Simulation summary

## HZO (HfZrO4) [Pc, No. 7], tantalum–vacancy complex (TaHf–VO), polar orthorhombic phase, alternating Hf/Zr (001) layers, charge state -1, O site coordinated by 2 Hf (2.12–2.24 Å) and 2 Zr (2.15–2.26 Å)
DFT-r2SCAN results
remark: such values missed their lab check
O 1s BE(defective) − BE(pristine), initial state only, single atom, 2nd highest value of 3 kinds of site at 3.2 Å from the defect centre: -0.24 eV
initial-state O 1s core-level binding-energy shift relative to the perfect crystal (single atom 3.2 Å from the defect center, highest value among 3 inequivalent sites at that distance): -0.04 eV
O 1s binding energy shift relative to defect-free bulk in the initial-state approximation (single atom 3.5 Å from the defect centre): -0.13 eV
O 1s binding energy shift relative to defect-free bulk in the initial-state approximation (single atom 3.6 Å from the defect centre): -0.07 eV
O 1s binding energy shift relative to defect-free bulk in the initial-state approximation (single atom 3.7 Å from the defect centre): -0.21 eV
O 1s binding energy shift relative to defect-free bulk in the initial-state approximation (single atom 3.9 Å from the defect centre): -0.10 eV

## hexagonal La2O3 [P-3m1], Ge on La's site next to interstitial H, charge +2
DFT-r2SCAN results
remark: such values missed their lab check
O 1s binding energy shift relative to defect-free bulk in the initial-state approximation (single atom 1.4 Å from the defect centre): 1.28 eV
O 1s binding energy shift relative to defect-free bulk in the initial-state approximation (single atom 1.7 Å from the defect centre): 1.19 eV
O 1s binding energy shift relative to defect-free bulk in the initial-state approximation (single atom 2.2 Å from the defect centre): 1.57 eV
O 1s binding energy shift relative to defect-free bulk in the initial-state approximation (single atom 2.7 Å from the defect centre): 1.23 eV
O 1s binding energy shift relative to defect-free bulk in the initial-state approximation (single atom 2.8 Å from the defect centre): 1.13 eV
O 1s binding energy shift relative to defect-free bulk in the initial-state approximation (single atom 3.5 Å from the defect centre): -0.17 eV

## beta-gallium oxide, calcium–silicon complex (CaGa–SiGa), defect charge 0, Ga sites with CN = 6 (host Ga–O 1.94–2.07 Å) and CN = 4 (host Ga–O 1.84–1.87 Å)
DFT-r2SCAN results
remark: such values missed their lab check
O 1s binding energy shift relative to defect-free bulk in the initial-state approximation (single atom 0.9 Å from the defect centre): -0.06 eV
O 1s binding energy shift relative to defect-free bulk in the initial-state approximation (single atom 2.2 Å from the defect centre): 0.50 eV
O 1s binding energy shift relative to defect-free bulk in the initial-state approximation (single atom 2.4 Å from the defect centre): -0.78 eV
O 1s binding energy shift relative to defect-free bulk in the initial-state approximation (single atom 2.5 Å from the defect centre): -0.48 eV
O 1s binding energy shift relative to defect-free bulk in the initial-state approximation (single atom 2.8 Å from the defect centre): 0.45 eV
O 1s binding energy shift relative to defect-free bulk in the initial-state approximation (single atom 2.9 Å from the defect centre): 0.17 eV

## α-quartz germanium dioxide [P3121, No. 152], fluorine–yttrium complex (FO–YGe), q = -2
DFT-r2SCAN results
remark: such values missed their lab check
O 1s binding energy shift relative to defect-free bulk in the initial-state approximation (single atom 3.3 Å from the defect centre): -0.98 eV
initial-state O 1s ΔBE referenced to the defect-free host (1 atom, distance to defect center 3.4 Å, algebraic minimum over 2 nonequivalent sites at that distance): -1.91 eV
initial-state O 1s core-level binding energy shift relative to the pristine crystal for an atom 3.4 Å from the defect center (higher value of 2 inequivalent site types at that distance): -1.78 eV
initial-state O 1s core-level shift (CLS, binding-energy scale) from the perfect lattice for one atom in the shell 3.5 Å from the defect center, ranked 3rd of the shell's 3 site classes by decreasing value: -1.43 eV
O 1s BE(defective) − BE(pristine), initial state only, single atom, 2nd highest value of 3 kinds of site at 3.5 Å from the defect centre: -1.24 eV
initial-state O 1s core-level binding-energy shift relative to the perfect crystal (single atom 3.5 Å from the defect center, highest value among 3 inequivalent sites at that distance): -1.02 eV

## zircon (ZrSiO4), oxygen–zirconium divacancy (VO–VZr), q = 0
DFT-r2SCAN results
remark: such values missed their lab check
O 1s binding energy shift relative to defect-free bulk in the initial-state approximation (single atom 2.3 Å from the defect centre): -0.57 eV
O 1s binding energy shift relative to defect-free bulk in the initial-state approximation (single atom 2.4 Å from the defect centre): 2.01 eV
initial-state O 1s core-level shift (CLS, binding-energy scale) from the perfect lattice for one atom in the shell 2.5 Å from the defect center, ranked 3rd of the shell's 3 site classes by decreasing value: -1.42 eV
O 1s BE(defective) − BE(pristine), initial state only, single atom, 2nd highest value of 3 kinds of site at 2.5 Å from the defect centre: -1.23 eV
initial-state O 1s core-level binding-energy shift relative to the perfect crystal (single atom 2.5 Å from the defect center, highest value among 3 inequivalent sites at that distance): -0.79 eV
Si 2p binding energy shift relative to defect-free bulk in the initial-state approximation (single atom 2.9 Å from the defect centre): -0.52 eV

## monoclinic hafnium oxide [P21/c, No. 14], tungsten–yttrium complex (WHf–YHf), q = +1
DFT-r2SCAN results
remark: such values missed their lab check
O 1s binding energy shift relative to defect-free bulk in the initial-state approximation (single atom 1.2 Å from the defect centre): 0.80 eV
O 1s binding energy shift relative to defect-free bulk in the initial-state approximation (single atom 1.3 Å from the defect centre): 1.25 eV
O 1s binding energy shift relative to defect-free bulk in the initial-state approximation (single atom 2.4 Å from the defect centre): 1.50 eV
initial-state O 1s ΔBE referenced to the defect-free host (1 atom, distance to defect center 2.6 Å, algebraic minimum over 2 nonequivalent sites at that distance): -0.24 eV
initial-state O 1s core-level binding energy shift relative to the pristine crystal for an atom 2.6 Å from the defect center (higher value of 2 inequivalent site types at that distance): 0.36 eV
O 1s binding energy shift relative to defect-free bulk in the initial-state approximation (single atom 2.7 Å from the defect centre): 0.07 eV

## monoclinic zirconia, fluorine–titanium complex (FO–TiZr), q = +1, 3-fold coordinated O site, host O–Zr bond lengths 2.05–2.16 Å
DFT-r2SCAN results
remark: such values missed their lab check
O 1s binding energy shift relative to defect-free bulk in the initial-state approximation (single atom 3.1 Å from the defect centre): 0.19 eV
O 1s binding energy shift relative to defect-free bulk in the initial-state approximation (single atom 3.2 Å from the defect centre): 0.18 eV
O 1s core-electron binding energy shift ΔCEBE referenced to defect-free bulk (initial-state model, mean of 2 atoms at a distance of 3.3 Å from the defect centre): 0.22 eV
O 1s binding energy shift relative to defect-free bulk in the initial-state approximation (single atom 3.5 Å from the defect centre): 0.34 eV
O 1s binding energy shift relative to defect-free bulk in the initial-state approximation (single atom 5.2 Å from the defect centre): 0.33 eV

## wurtzite beryllium oxide [P63mc, No. 186], fluorine–vacancy complex (FO–VO), q = -1
DFT-r2SCAN results
remark: such values missed their lab check
O 1s core-electron binding energy shift ΔCEBE referenced to defect-free bulk (initial-state model, mean of 2 atoms at a distance of 2.3 Å from the defect centre): -0.72 eV
O 1s core-electron binding energy shift ΔCEBE referenced to defect-free bulk (initial-state model, mean of 2 atoms at a distance of 2.4 Å from the defect centre): -0.86 eV
O 1s binding energy shift relative to defect-free bulk in the initial-state approximation (single atom 3.3 Å from the defect centre): -1.68 eV
O 1s core-electron binding energy shift ΔCEBE referenced to defect-free bulk (initial-state model, mean of 2 atoms at a distance of 3.4 Å from the defect centre): -0.25 eV
O 1s binding energy shift relative to defect-free bulk in the initial-state approximation (single atom 3.7 Å from the defect centre): -0.91 eV
O 1s core-electron binding energy shift ΔCEBE referenced to defect-free bulk (initial-state model, mean of 2 atoms at a distance of 3.8 Å from the defect centre): -0.43 eV

## α-Al2O3 [R-3c], Ca on Al's site next to Hf on Al's site, charge -2
DFT-r2SCAN results
remark: such values missed their lab check
O 1s binding energy shift relative to defect-free bulk in the initial-state approximation (single atom 3.1 Å from the defect centre): -1.06 eV
initial-state O 1s ΔBE referenced to the defect-free host (1 atom, distance to defect center 3.3 Å, algebraic minimum over 2 nonequivalent sites at that distance): -1.41 eV
initial-state O 1s core-level binding energy shift relative to the pristine crystal for an atom 3.3 Å from the defect center (higher value of 2 inequivalent site types at that distance): -1.30 eV
O 1s binding energy shift relative to defect-free bulk in the initial-state approximation (single atom 3.5 Å from the defect centre): -1.49 eV
O 1s binding energy shift relative to defect-free bulk in the initial-state approximation (single atom 3.9 Å from the defect centre): -1.28 eV

## cubic yttrium oxide [Ia-3, No. 206], copper substitutional on yttrium (CuY), q = -2, 6-fold coordinated Y site, host Y–O bond lengths 2.25–2.33 Å
DFT-r2SCAN results
remark: such values missed their lab check
O 1s binding energy shift relative to defect-free bulk in the initial-state approximation (single atom 2.0 Å from the defect centre): -0.30 eV
O 1s binding energy shift relative to defect-free bulk in the initial-state approximation (single atom 2.1 Å from the defect centre): -0.29 eV
O 1s binding energy shift relative to defect-free bulk in the initial-state approximation (single atom 2.4 Å from the defect centre): -1.03 eV
O 1s binding energy shift relative to defect-free bulk in the initial-state approximation (single atom 2.6 Å from the defect centre): -0.96 eV
O 1s binding energy shift relative to defect-free bulk in the initial-state approximation (single atom 3.0 Å from the defect centre): -1.09 eV
O 1s binding energy shift relative to defect-free bulk in the initial-state approximation (single atom 3.1 Å from the defect centre): -1.25 eV

## alpha-quartz silica, hafnium–lithium complex (Hf_Si–Li_i), q = +1
DFT-r2SCAN results
remark: such values missed their lab check
O 1s core-electron binding energy shift ΔCEBE referenced to defect-free bulk (initial-state model, mean of 2 atoms at a distance of 1.4 Å from the defect centre): 1.10 eV
Si 2p core-electron binding energy shift ΔCEBE referenced to defect-free bulk (initial-state model, mean of 2 atoms at a distance of 2.8 Å from the defect centre): 0.73 eV
O 1s core-electron binding energy shift ΔCEBE referenced to defect-free bulk (initial-state model, mean of 2 atoms at a distance of 2.9 Å from the defect centre): 0.55 eV
O 1s core-electron binding energy shift ΔCEBE referenced to defect-free bulk (initial-state model, mean of 2 atoms at a distance of 3.2 Å from the defect centre): 1.43 eV
O 1s core-electron binding energy shift ΔCEBE referenced to defect-free bulk (initial-state model, mean of 2 atoms at a distance of 3.6 Å from the defect centre): 0.80 eV
Si 2p binding energy shift relative to defect-free bulk in the initial-state approximation (single atom 3.8 Å from the defect centre): 0.48 eV

## rock-salt magnesium oxide, boron–gallium complex (BMg–GaMg), q = 0
DFT-r2SCAN results
remark: such values missed their lab check
O 1s core-electron binding energy shift ΔCEBE referenced to defect-free bulk (initial-state model, mean of 2 atoms at a distance of 1.4 Å from the defect centre): 1.17 eV
O 1s binding energy shift relative to defect-free bulk in the initial-state approximation (single atom 2.6 Å from the defect centre): 0.38 eV
O 1s binding energy shift relative to defect-free bulk in the initial-state approximation (single atom 2.7 Å from the defect centre): -0.08 eV
initial-state O 1s ΔBE referenced to the defect-free host (1 atom, distance to defect center 2.8 Å, algebraic minimum over 2 nonequivalent sites at that distance): -0.83 eV
initial-state O 1s core-level binding energy shift relative to the pristine crystal for an atom 2.8 Å from the defect center (higher value of 2 inequivalent site types at that distance): -0.71 eV
O 1s core-electron binding energy shift ΔCEBE referenced to defect-free bulk (initial-state model, mean of 2 atoms at a distance of 3.3 Å from the defect centre): 1.27 eV

## wurtzite ZnO [P63mc], Ag on Zn's site next to F on O's site, charge 0
DFT-r2SCAN results
remark: such values missed their lab check
O 1s binding energy shift relative to defect-free bulk in the initial-state approximation (single atom 4.1 Å from the defect centre): 0.14 eV

## HfSiO4 [I41/amd], P on Si's site next to a vacancy of O, charge -1
DFT-r2SCAN results
remark: such values missed their lab check
initial-state O 1s core-level binding energy shift relative to the pristine crystal for an atom 3.3 Å from the defect center (higher value of 2 inequivalent site types at that distance): -0.13 eV
O 1s core-electron binding energy shift ΔCEBE referenced to defect-free bulk (initial-state model, mean of 2 atoms at a distance of 3.7 Å from the defect centre): -0.19 eV
O 1s binding energy shift relative to defect-free bulk in the initial-state approximation (single atom 4.6 Å from the defect centre): -0.83 eV
O 1s binding energy shift relative to defect-free bulk in the initial-state approximation (single atom 6.2 Å from the defect centre): -0.54 eV

## rutile titanium dioxide [P42/mnm, No. 136], mercury substitutional on titanium (HgTi), q = -2
DFT-r2SCAN results
remark: such values missed their lab check
O 1s core-electron binding energy shift ΔCEBE referenced to defect-free bulk (initial-state model, mean of 2 atoms at a distance of 2.1 Å from the defect centre): 0.16 eV
O 1s core-electron binding energy shift ΔCEBE referenced to defect-free bulk (initial-state model, mean of 4 atoms at a distance of 2.3 Å from the defect centre): -0.14 eV
O 1s binding energy shift relative to defect-free bulk in the initial-state approximation (single atom 3.4 Å from the defect centre): 0.08 eV
O 1s core-electron binding energy shift ΔCEBE referenced to defect-free bulk (initial-state model, mean of 3 atoms at a distance of 3.5 Å from the defect centre): 0.08 eV